rVV10 gives ordered BeSnP1.5As0.5 (space group C2, no. 5) an electron band mass of 0.32 mₑ. DFT (r2SCAN) gives LaSnO (space group P4/nmm) a D(E) averaged from about 0.2 eV below to about 0.2 eV above EF of 0.227 states/eV per atom. evGW@r2SCAN gives FNa3S (space group Pm-3m, no. 221) a calculated Eg (direct) of 5.880 eV and a median optical excitation energy of 9.836 eV. HSE06+D3 gives GeH3Cl (space group Cmc21) (at 1 GPa) an a of 6.907 angstrom, a lattice parameter b of 5.395 angstrom, a lattice parameter c of 8.124 angstrom, a theoretical density of 2.438 g/cm³ and a mean distance to the closest neighbouring atom of 1.650 angstrom. hybrid DFT (HSE06) gives NbPt14Ti (space group P-1, no. 2) a calculated band gap of 0.00 eV. PET-OMat-S (machine-learned potential) gives GeLi2MnSe4 (space group I-42m, no. 121) an elastic stiffness constant C44 of 16.92 GPa, a Hill-averaged Poisson ratio of 0.312, a polycrystalline longitudinal sound velocity of 3.773 km/s, a S-wave velocity of the polycrystalline material of 1.972 km/s and an elastic Debye temperature θD of 227.0 K. DFT (r2SCAN) gives Al2NiPt (space group I-4m2, no. 119) a cell volume per atom of 13.2 Å3/atom. hybrid DFT (HSE06) gives Mg2Ru3O8 (space group C2/m) (remark: doubtful) a formation enthalpy of -1.51 eV atom⁻¹. HSE06+BSE gives BiCl6KMg (space group P312, no. 149) (at 3 GPa) an Eb (lowest direct exciton) of 0.963 eV, an energy of the lowest optically active exciton of 4.071 eV, a threshold energy for strong absorption (10 per micrometer) of 4.001 eV, a R at 589 nm of 11.71 % and an optical constant n at 589 nm of 2.040. PBEsol+SOC gives MnO4Zn3 (space group Pmmm, no. 47) a net spin moment of 0.00 μB per atom. TPSS predicts that AsCHf2 (space group P63/mmc, no. 194) has a D(E) averaged from about 0.2 eV below to about 0.2 eV above EF of 0.539 states/eV per atom. OFR2 gives NZr6 (space group P-31m, no. 162) (remark: doubtful: it includes the strain energy of another functional's geometry) a formation enthalpy of -0.59 eV atom⁻¹. HISS gives C8H5ClN4 (space group P-1, no. 2) (at 4.5 GPa) a calculated Eg (direct) of 3.684 eV and a direction-averaged hole mass mh (harmonic mean) of 1.052 mₑ. DFT (PBEsol) gives Zr5Ta (space group P-62m) (remark: doubtful: the cell is unstable against strain in DFT) an elastic stiffness constant C11 of -31.87 GPa, an elastic stiffness constant C12 of 262.3 GPa, an elastic stiffness constant C13 of 88.22 GPa, an elastic stiffness constant C33 of 188.8 GPa and an elastic stiffness constant C44 of 11.36 GPa. DFT (r2SCAN) gives Al3As5BGa (space group R3m, no. 160) (R3m order with 21% unlike pairs) a cell volume per atom of 21.1 Å3/atom. SevenNet-l3i5 (machine-learned potential) predicts that Mn5Pt (space group P-62m, no. 189) has an isotropic shear modulus μ (Hill approximation) of 74.23 GPa, a Young's modulus (Voigt–Reuss–Hill average) of 204.9 GPa, an elastic stiffness constant C11 of 390.4 GPa, an elastic stiffness constant C12 of 251.6 GPa, an elastic stiffness constant C13 of 203.6 GPa and an elastic stiffness constant C33 of 463.8 GPa. PET-MAD-S 1.6 (machine-learned potential) gives CaHfN2 (space group I41/amd, no. 141) a cell volume per atom of 12.8 Å3/atom. HSE06+D3 gives C20H16Br2 (space group P-1) (-1.5% biaxial strain in the (001) plane) a distance from C to its farthest first-shell neighbor of 1.484 angstrom and a (001) out-of-plane strain of 0.597 %. DFT (PBEsol) predicts that Al3CuRh4 (space group Pmmm, no. 47) has a D(E) averaged from about 0.2 eV below to about 0.2 eV above EF of 0.423 states/eV per atom. hybrid DFT (HSE06) gives MgBeZn2Se4 (space group I-42m) an electron band mass of 0.17 mₑ. hybrid DFT (HSE06) predicts that Co2MnPdPt2 (space group P4mm, no. 99) has a calculated band gap of 0.00 eV. DFT (PBEsol) predicts that spinel CoFe2O4 (space group Fd-3m) (remark: doubtful) has a cell volume per atom of 9.2 Å3/atom. PET-OMat-S (machine-learned potential) gives HgPbSe (space group P4/nmm, no. 129) a formation enthalpy of -0.35 eV atom⁻¹. HSE06+D3(BJ) gives HfNbPtS6 (space group P3m1, no. 156) (-4.5% biaxial strain in the (0001) plane) a D(E) averaged from about 0.2 eV below to about 0.2 eV above EF of 0.168 states/eV per atom. hybrid DFT (HSE06) predicts that Cl6Na3Sc (space group R-3, no. 148) has a calculated Eg (direct) of 5.832 eV. TM gives Nb5MoCo4 (space group P4/mmm) (-0.5% biaxial strain in the (001) plane) a D(E) averaged from about 0.2 eV below to about 0.2 eV above EF of 1.150 states/eV per atom. PET-OMat-S (machine-learned potential) predicts that FePt5 (space group Cmmm) has a cell volume per atom of 15.1 Å3/atom. DFT (r2SCAN) gives O7PbTi3 (space group P21/m, no. 11) (-3% uniaxial strain along [010]) a cell volume per atom of 12.1 Å3/atom. MGGAC predicts that Fe2Ge2Y (space group I4/mmm, no. 139) has a D(E) averaged from about 0.2 eV below to about 0.2 eV above EF of 0.371 states/eV per atom, a degree of spin polarisation around EF of -25.76 % and a maximum spin magnetic moment on a single atom of 2.857 μB. r2SCAN+D3(BJ) gives ordered AlGeTe0.75S0.25 (space group Pm, no. 6) a formation enthalpy of -0.40 eV atom⁻¹. v2-sregTM gives Al5Co4Cu (space group R-3m, no. 166) (+3% biaxial strain in the (0001) plane, other dimensions held) a D(E) averaged from about 0.2 eV below to about 0.2 eV above EF of 0.629 states/eV per atom. GAM predicts that As3MoNb (space group C2/m, no. 12) (remark: doubtful: it includes the strain energy of another functional's geometry) has a formation enthalpy of 0.05 eV atom⁻¹.